[r2SCAN meta-GGA] titanium-doped Ga2O3 in the α (R-3c) phase (Ti on 6.25% of Ga sites, 2.6×10²¹ Ti atoms per cm³), periodic array of neutral dopants, at the undoped r2SCAN lattice, a competing form, site symmetry 3 (remark: not checked against measurements): energy difference from the preferred form (site symmetry 1) = 0.19 eV, mean NN distance d_NN of Ti = 2.034 Å, minimum nearest-neighbour distance of Ti = 1.980 Å, longest bond distance from Ti to its first coordination shell = 2.089 Å, displacement of the Ti atom from its ideal lattice site = 0.02 Å, spin magnetic moment per dopant atom = 0.95 μ_B